r2SCAN+rVV10 predicts that the band of the bend of SiH bonded to Ge and two Si (mixed with the bend of SiH bonded to three Si; 2 modes per cell) at the reacting site after the step SiH2Cl2(g) → SiHCl2* + H* (at two bonded surface atoms (bare Ge and bare Ge)) on H-terminated Si(110) (apart from the reaction site) (1.3 nm² cell) (remark: not checked against measurements; this method's intensities are noisy on Si and Ge, and weak ones by twofold or more; the product may have lower forms) has an infrared intensity (per cell, field normal to the surface) of 2.4 km/mol.
B3LYP-D4/C-PCM predicts that the second transition state in the aqueous cleavage of the Si-Si bond of Si(OH)3-SiH2OH (a cluster model of silicon) by F⁻ (3 further explicit waters, etchant at 1 mol/L, associative path; at this point: Si-Si breaks) has a Si-Si distance (bond to the leaving group) of 3.094 Å and a magnitude of the imaginary frequency of 137 cm-1.
HSE06 on r2SCAN+rVV10 geometries predicts that Cr-substituted AlN in the rocksalt structure (Cr cation-site fraction 33.3%) (stress-free, one quasi-random Al32Cr16N48 cell) (remark: the same calculation in r2SCAN+rVV10 missed its lab check; a structure has almost no gap, so the k-mesh may be too coarse; an electronic state is unsure; sensitive to the k-mesh or electronic state) has an energy relative to the wurtzite phase of -203.1 meV per formula unit.
HSE06 on r2SCAN geometries predicts that an O atom (neighbours Ga at 1.87 Å (which has 4 O), Ga at 1.98 Å (5 O), Ga at 2.10 Å (6 O); 3.21 Å from the defect) at an O vacancy (charge +1; the missing O was bonded to 3 Ga; nearest metals Ga at 1.9 Å, Ga at 2.4 Å, Ga at 3.0 Å, Ga at 3.2 Å and Ga at 3.7 Å) in a-Ga2O3 (remark: a learned potential made the glass; this form is never the stable one in HSE06) has a net s spin on the atom (in its PAW sphere) of 0.006 electrons and a net p spin on the atom (in its PAW sphere) of 0.039 electrons.
DFT-r2SCAN predicts that an O atom (bonded to 2 In, 1 Ga and 1 Zn; 2.79 Å from the defect) at an O vacancy holding one H (charge +1; as H on metal; the missing O was bonded to 2 In, 1 Ga and 1 Zn; nearest metals Ga at 2.0 Å, In at 2.0 Å, In at 2.5 Å, Zn at 2.8 Å and Zn at 3.5 Å) in InGaZnO4 (amorphous, low density, 4.75 g/cm³) (remark: not checked against measurements; a learned potential made the glass; without the cell's charged background, about 0.2 eV higher per unit of positive charge; with the core hole its sign may differ) has an initial-state O 1s binding-energy shift (relative to its element's mean in the defect-free film) of 0.71 eV and an initial-state O 1s binding-energy shift (relative to the same atom without the defect) of 0.07 eV.
ωB97M-V//r2SCAN+rVV10 gives SiCl4 on an unpassivated rutile GeO2(110) surface (coverage 0.93 per nm², intact) (remark: not checked against measurements; depends on the slab's thickness; at best metastable, as a reacted form is lower in r2SCAN+rVV10) an adsorption energy (negative if bound) of -0.81 eV.
binary-encounter-Bethe (BEB) theory on Hartree-Fock orbitals with an ωB97M-V threshold gives gaseous SnMe4 (name: tetramethyltin) (remark: not checked against measurements) a peak total electron-impact ionization cross section of 16.5 Å² and an electron energy at the peak of the ionization cross section of 67 eV.
DFT-r2SCAN predicts that Hg_Ga in α-GaN (net spin 1 μB at charge 0 and 0 μB at charge -1) (remark: such values missed their lab check) has an effective phonon energy (charge 0, along the 0/-1 configuration coordinate) of 26 meV, a relaxation energy (charge -1, from the geometry of charge 0) of 0.29 eV, a Huang Rhys factor (charge -1, from the geometry of charge 0) of 6.3, an effective phonon energy (charge -1, along the 0/-1 configuration coordinate) of 31 meV and an emission width at 0 K (electron capture at charge 0) of 0.32 eV.
LAK on r2SCAN geometries gives an In atom (bonded to 5 O; 2.95 Å from the defect) at an O vacancy (charge +2; the missing O was bonded to 4 In; nearest metals In at 2.2 Å, In at 2.5 Å, In at 2.9 Å, In at 3.0 Å and In at 3.6 Å) in a-In2O3 (remark: such values missed their lab check, which had only other elements; a learned potential made the glass) a quadrupole coupling C_Q of ¹¹⁵In of 290 MHz.
PBEsol + Boltzmann transport with a constant mean free path predicts that Ni3Si in Pm-3m, cubic (r2SCAN structure) (remark: the same calculation in r2SCAN missed its lab check; the mean Hall coefficient's sign depends on the scattering that is assumed) has an ordinary weak-field Hall coefficient at 295 K (negative if electron-like) of 1.36 ×10⁻¹⁰ m³/C.
a collision-limit estimate on ωB97M-V//PBE0-D3(BJ) gives the gas-phase reaction AlCl3(PMe3) → AlCl3 + PMe3 (remark: not checked against measurements) a log10 of an upper bound on the high-pressure rate constant in s⁻¹ (200 °C) of 1.9, a log10 of an upper bound on the high-pressure rate constant in s⁻¹ (300 °C) of 4.8 and a log10 of an upper bound on the high-pressure rate constant in s⁻¹ (400 °C) of 6.8.
PW6B95-D3(BJ)//ωB97X-D3(BJ) gives the reactant complex of the gas-phase reaction Ru(tmm)(CO)2 + Si(OH)(NH2)3 → RuH(OSi(NH2)3)(tmm)(CO)2 (singlet; second reactant: a molecular model of a silanol on nitride; surface modeled: silicon nitride; tmm: trimethylenemethane) (remark: not checked against measurements) an enthalpy at 298 K relative to the separated reactants of -121.8 kJ/mol.